r²SCAN+U gives a (0001) slab of AgFe(CO3)(SeO3) (R3) (remark: may be polar) a surface energy of 0.39 J/m².

DFT-r2SCAN predicts that TiGe (I4_1/amd) has a magnetic moment of 0.00 μB per atom.